Calculated properties

At the r2SCAN level, Nb2VAu2 [I4/mmm] shows a resistivity from phonons at 300 K (in the basal plane) of 39.77 μΩ cm, a resistivity from phonons at 300 K (along c) of 61.54 μΩ cm, an electron-phonon coupling constant λ of 0.677 and an electrons' mean free path at 300 K of 2.917 nm.

At the PBEsol level, NaLiNb2O4 [P-6m2] (2:2 superlattice) shows an elastic Debye temperature of 659.7 K.

According to PET-OMAD-S (machine-learned potential), Ga2AlBAs4 [P-42m] (remark: without LO-TO splitting) has a highest zone-center phonon frequency of 515 cm-1.

According to PET-OMat-S (machine-learned potential), K2LiTlI4 [P2/m] has a shear modulus (Hill average) of 5.70 GPa, a Young's modulus (Hill average) of 14.53 GPa, a Poisson's ratio (Hill average) of 0.275, a longitudinal speed of sound in a polycrystal of 2.151 km/s, a transverse speed of sound in a polycrystal of 1.198 km/s and an elastic Debye temperature of 114.6 K.

According to HSE06, La4Sc [I4/m] has a calculated band gap of 0.0 eV.

According to vdW-DF3-opt2, VMo2W3 [P4/mmm] has a density of states within about 0.2 eV of the Fermi level of 0.502 states/eV per atom.

According to PET-OMat-S (machine-learned potential), Hf2VMoGa2 [P-4m2] has a bulk modulus of 148 GPa.

According to SevenNet-l3i5 (machine-learned potential), ilmenite NiTiO3 [R-3] (under uniaxial strain of -1.5% in the [0001] direction) (remark: not the ground state) has a lowest optical phonon at the zone centre (negative if imaginary) of 170.2 cm⁻¹.